First-principles data

DFT (PBEsol) run on cubic Au₃Cu in No. 221, +2.4% shear strain between [110] and [001] (remark: doubtful: the k-mesh, or the interpolation on it, may be too coarse) finished: D(E) averaged from about 0.2 eV below to about 0.2 eV above EF = 0.304 states/eV per atom, avg. Fermi velocity vF = 8.451 10⁵ m/s
WC run on rhombohedral Ga₂NP in No. 160, +1% uniaxial strain along [1-100] finished: D(E) averaged from about 0.2 eV below to about 0.2 eV above EF = 0.077 states/eV per atom
DFT (r2SCAN) run on monoclinic KRbS₄Sb₂ in No. 5, +0.8% biaxial strain in the (001) plane (remark: without LO-TO splitting) finished: highest-frequency Γ mode without LO–TO splitting = 338 cm⁻¹
DFT (r2SCAN) run on stannite Cu2HgGeS4 in I-42m, -1.5% uniaxial strain along [110] finished: mean ε_trans = 0.493 %
DFT (PBEsol) run on CmNi2 in Fd-3m (remark: not the ground state) finished: D(E) averaged from about 0.2 eV below to about 0.2 eV above EF = 0.433 states/eV per atom, spin polarization ratio near the Fermi energy = -13.75 %, GH = 52.56 GPa, Hill Young's modulus EH = 140.1 GPa, C11 = 193.0 GPa, C12 = 112.5 GPa
WC run on monoclinic KRb₂Sc₃Te₆ in No. 8 (remark: doubtful: it includes the strain energy of another functional's geometry) finished: ΔE_mix vs. R3m RbScTe₂ and R3m KScTe₂ = 1.766 meV atom⁻¹
BEEF-vdW run on paramontroseite VO2 in Pnma, +1.8% shear strain between [001] and [100] finished: calculated energy gap = 0.00 eV; vs experiment: unstrained VO2 (P21/c): band gap = 0.7 eV (300 K)
TM run on tetragonal Ba₂IrO₄ in No. 139, -1.5% uniaxial strain along [110], other dimensions held finished: D(E) averaged from about 0.2 eV below to about 0.2 eV above EF = 0.522 states/eV per atom, strain energy = 2.901 meV atom⁻¹, applied uniaxial stress (σ > 0 for tension) = -3.690 GPa
DFT (LDA) run on A15 AuZr₃ finished: D(E) averaged from about 0.2 eV below to about 0.2 eV above EF = 1.087 states/eV per atom
DFT (r2SCAN) run on tetragonal lanthanum niobate (LaNbO₄) in No. 125 finished: E_form = -3.41 eV/atom
rev-vdW-DF2 run on As4Se3 in R-3m (remark: without LO-TO splitting) finished: highest-frequency Γ mode without LO–TO splitting = 260 cm⁻¹
DFT (PBEsol) run on trigonal CN₅Nb₅Ti in No. 156 finished: atomic volume = 10.6 Å³ per atom